loss of one H atom from adsorbed Mo(OH)Cl₄ to the Mo(111) surface, leaving MoOCl₄* and H* by rev-vdW-DF2 (remark: this method missed its lab check; only an estimate, as no saddle converged; a reactant or product has no intact minimum; further bonds break past the saddle) -> activation barrier from the adsorbed reactant 1.29 eV
reaction Al(CH3CH(CH2)CH3)2(CH3CH(CH3)O)* → Al(CH3CH(CH2)CH3)(CH3CH(CH3)O)* + CH3CH(CH2)CH3* on Al-terminated γ-TiAl(110) by rev-vdW-DF2 (remark: this method missed its lab check) -> activation barrier from the adsorbed reactant 0.09 eV, energy of the transition state relative to the gas-phase reactant -1.97 eV